{"formula": "Nb3HC2O", "sg": "P-3m1", "xc": "r2SCAN", "formation energy [eV/atom]": -0.94}
{"formula": "Li2TaNbO4", "sg": "P-6m2", "xc": "r2SCAN", "formation energy [eV/atom]": -2.60}